First-principles data

| crystal | space group | case | measured | method | remark | result |
|---|---|---|---|---|---|---|
| cubic Mn₂PdAu | Fm-3m | - | - | LDA | not the ground state | formation energy per atom 0.23 eV atom⁻¹ |
| monoclinic In₅ScN₆ | Cm | - | - | PET-OMAD-S (machine-learned potential) | - | mean atomic volume 15.3 A^3/atom |
| trigonal SnSiGe₂ | P3m1 | - | - | LDA | - | lattice parameter along the a axis 4.064 Å; c-axis lattice parameter 6.750 Å; mass density 5.022 g cm⁻³; mean nearest-neighbor separation 2.473 Å; distance from silicon to the closest atom in its first coordination shell 2.456 Å; longest Si bond length in the first coordination shell 2.581 Å |
| orthorhombic MgInAlO₄ | Imma | - | - | PBEsol | - | conduction-band effective mass 0.30 m₀ |
| orthorhombic Pb₂SnTiO₆ | Pmm2 | - | - | PBEsol | - | conduction-band effective mass 0.82 m₀ |
| monoclinic GeSi₂N₄ | Pm | -2.25% biaxial strain in the (010) plane, other dimensions held | - | PBE | - | mean nearest-neighbor separation 1.732 Å; distance from germanium to the closest atom in its first coordination shell 1.800 Å; longest Ge bond length in the first coordination shell 1.834 Å |
| orthorhombic Mo₂VN₃ | Pmn2₁ | - | - | PET-OMat-S (machine-learned potential) | - | incompressibility 358 GPa |
| PdNi2 | Immm | spins alternating (110) planes | - | PBE | - | highest spin moment of any atom 0.390 Bohr magnetons; energy with respect to the ferromagnetically initialized state 67.59 meV per Ni atom |
| monoclinic InGaPAs | Pm | - | - | MACE-MPA-0 (machine-learned potential) | - | formation energy per atom -0.29 eV atom⁻¹ |
| orthorhombic Ta₂NbN₃ | Imm2 | - | - | PBEsol | - | lattice parameter along the a axis 2.929 Å; unit-cell edge length b 17.21 Å; c-axis lattice parameter 5.074 Å; mass density 12.91 g cm⁻³; mean nearest-neighbor separation 2.211 Å; distance from niobium to the closest atom in its first coordination shell 2.219 Å |
| spinel cadmium indate | Fd-3m | +2.25% biaxial strain in the (110) plane, other dimensions held | - | PBE | - | mean nearest-neighbor separation 2.239 Å; distance from indium to the closest atom in its first coordination shell 2.230 Å; longest In bond length in the first coordination shell 2.248 Å |
| trigonal Al₂SeS | P-3m1 | on the lattice of Ga2SeS | - | LDA | - | Hill shear modulus 23.06 GPa; isotropic Young's modulus in the Voigt–Reuss–Hill (VRH) scheme 57.93 GPa; single-crystal elastic constant C11 105.2 GPa; single-crystal elastic constant C12 27.79 GPa; single-crystal elastic constant C13 15.76 GPa |
| trigonal Mg₆S₅Se | P3m1 | +2% biaxial strain in the (10-10) plane, other dimensions held | - | LDA | - | hole effective mass mh* harmonically averaged over directions 0.634 m₀ |
| monoclinic WMoO₆ | C2/m | - | - | r2SCAN | doubtful | hole effective mass mh* harmonically averaged over directions 1.845 m₀; ΔE vs. Cmm2 (form 1) 58.42 meV per atom |
| hcp Ag | P63/mmc | -1.2% biaxial strain in the (0001) plane | - | GFN1-xTB (tight binding) | - | strain-induced change in total energy 2.627 meV per atom; half-trace of the in-plane stress tensor (compression negative) -1.865 GPa |
| CdSeMoO₆ | - | free-standing 2D crystal, +1.5% biaxial strain in its plane | - | revTPSS | - | ionization potential (IP) 8.48 eV |
| SnS | Pnma | +2% uniaxial strain along [001], other dimensions held | unstrained SnS (orthorhombic, Pnma): smallest direct gap 1.3 eV (bulk) | GW (G₀W₀@PBE) | - | theoretical smallest direct gap 1.088 eV |
| rhombohedral In₂CTe | R3m | +2% biaxial strain in the (0001) plane | - | PBEsol | - | strain-induced change in total energy 7.183 meV per atom; half-trace of the in-plane stress tensor (compression negative) 2.529 GPa |
| CdI2-type magnesium dichloride | - | +1.5% biaxial strain in the (0001) plane | - | PET-OMat-S+D3(BJ) (machine-learned potential) | without LO-TO splitting | highest optical phonon frequency at Γ 334 cm^-1 |
| monoclinic Pb₈S₇Se | P2/m | -0.75% biaxial strain in the (001) plane | - | r2SCAN | - | strain-induced change in total energy 0.822 meV per atom; half-trace of the in-plane stress tensor (compression negative) -0.622 GPa |
| tetragonal ZnNb₂Se₆ | P4₂/mnm | - | - | PBEsol | - | DOS within ~0.4 eV of EF 0.492 states/eV per atom |
| orthorhombic GaAlB₂N₄ | Amm2 | +2% uniaxial strain along [100], other dimensions held | - | HSE06@PBE | - | theoretical band gap Eg 4.47 eV |
| tetragonal Cr₂MoO₉ | P4/mmm | at 5 GPa | - | PBEsol | - | theoretical band gap Eg 0.00 eV |
| rhombohedral TiHfCN | R3m | on the lattice of TiTaCN | - | PBEsol | - | DOS within ~0.2 eV of EF 0.280 states/eV per atom; ⟨vF⟩ 7.051 10⁵ m/s |
| orthorhombic NaLaZr₂O₆ | Pmma | Pmma order with 67% unlike pairs | - | MACE-MPA-0 (machine-learned potential) | - | formation energy per atom -3.30 eV atom⁻¹ |
| cubic LaIn₃ | Pm-3m | - | - | PBE+SOC | - | DOS within ~0.2 eV of EF 0.531 states/eV per atom |
| orthorhombic Ag₃Cu₃Sn₂ | Pmm2 | -2% biaxial strain in the (001) plane | - | MACE-MPA-0 (machine-learned potential) | - | mean atomic volume 16.9 A^3/atom |
| monoclinic InGaAlN₃ | Cm | - | - | PBEsol | - | conduction-band effective mass 0.16 m₀ |
| LaYAl2O6 | R32 | +2.4% biaxial strain in the (0001) plane, other dimensions held | - | PET-OMat-S (machine-learned potential) | - | strain-induced change in total energy 17.63 meV per atom; half-trace of the in-plane stress tensor (compression negative) 10.36 GPa |
| orthorhombic Sn₂GeSiN₄ | Pmc2₁ | - | - | PBE+D3(BJ) | - | conduction-band effective mass 0.28 m₀ |
| ZnSe | P4/nmm | - | - | r2SCAN+rVV10 | - | ΔE relative to the ZB phase 191.2 meV per atom |
| monoclinic TaNbO₅ | Pm | -0.8% biaxial strain in the (001) plane | - | PBEsol | - | strain-induced change in total energy 2.310 meV per atom; half-trace of the in-plane stress tensor (compression negative) -3.256 GPa |